Calculated properties

Within r2SCAN+rVV10, the etch step (*Si)3Si(OH) + HF(g) + HF(g) → (*Si)2SiF(OH) + *SiH + HF(g) (HF breaking the Si-Si back bond, with a second HF as the proton's relay) on Si(111):OH (one OH bound to each first-layer Si) (in-plane cell area of 1.15 nm²) (remark: its k-points omit Γ, so the gap may be too wide) is found to have a highest occupied level of the slab (before the step, relative to vacuum) of -4.56 eV, a lowest unoccupied level of the slab (before the step, relative to vacuum) of -3.26 eV, a highest occupied level of the slab (after the step, with any gaseous product gone, relative to vacuum) of -4.92 eV and a lowest unoccupied level of the slab (after the step, with any gaseous product gone, relative to vacuum) of -3.53 eV.
The etch step (*N)2(*NH)SiBr + HCl(g) → (*N)2(*NH)SiCl + HBr(g) (HCl replacing Br) on β-Si3N4(0001) (NH2: 6.0 nm⁻², NH: 6.0 nm⁻²) (in-plane cell area of 1.50 nm²) was studied in r2SCAN+rVV10, where its highest occupied level of the slab (before the step, relative to vacuum) equals -4.57 eV, its lowest unoccupied level of the slab (before the step, relative to vacuum) equals -0.64 eV, its highest occupied level of the slab (after the step, with any gaseous product gone, relative to vacuum) equals -4.51 eV and its lowest unoccupied level of the slab (after the step, with any gaseous product gone, relative to vacuum) equals -0.60 eV.
Within r2SCAN+rVV10, the etch step (*Ge)GeF3 + HF(g) + NH3(g) → *GeH + GeF4(g) + NH3(g) (HF breaking the last Ge-Ge back bond, with NH3 as the proton's relay; once the site has reacted with 2 HF) on Ge(100)-(2×1), with one H on each dimer atom (1.28 nm² cell) (remark: its k-points omit Γ, so the gap may be too wide; may include the relief of strain in an etched pit) is found to have a highest occupied level of the slab (after the step, with any gaseous product gone, relative to vacuum) of -4.94 eV and a lowest unoccupied level of the slab (after the step, with any gaseous product gone, relative to vacuum) of -3.44 eV.
Within r2SCAN+rVV10, the reaction O-SnMe(NMe2)2* + NH3 → O-SnMe(NH2)(NMe2)* + HNMe2 (co-reactant's ligand exchange; following O-H* + SnMe(NMe2)3 → O-SnMe(NMe2)2* + HNMe2; the grafted Sn is bonded to one O of the surface) on α-cristobalite SiO2(101) with 4.9 single silanols per nm² (1.63 nm² cell) is found to have a highest occupied level of the slab (after the step, with any gaseous product gone, relative to vacuum) of -6.08 eV, a lowest unoccupied level of the slab (after the step, with any gaseous product gone, relative to vacuum) of -1.40 eV and a change in the cell's outward dipole (after the step, with any gaseous product gone, from the surface before the step) of 0.07 e Å.
The etch step (*Ge)(*Si)(*SiH)GeF + HF(g) + H2O(g) → (*Si)(*SiH)GeF2 + *GeH + H2O(g) (HF breaking the Ge-Ge back bond, with H2O as the proton's relay) on H-terminated Si0.5Ge0.5(100)-(2×1) with one H per dimer atom (Ge centre, starting bond lengths Ge–F 1.77 Å, Ge–Si 2.40 Å, Ge–Si 2.47 Å, Ge–Ge 2.44 Å, 2.44 Å bond cleaved, surface area per cell 1.22 nm²) was studied in r2SCAN+rVV10 (remark: its k-points omit Γ, so the gap may be too wide; one random arrangement of the alloy), where its highest occupied level of the slab (before the step, relative to vacuum) equals -5.37 eV, its lowest unoccupied level of the slab (before the step, relative to vacuum) equals -3.73 eV, its highest occupied level of the slab (after the step, with any gaseous product gone, relative to vacuum) equals -5.63 eV and its lowest unoccupied level of the slab (after the step, with any gaseous product gone, relative to vacuum) equals -3.87 eV.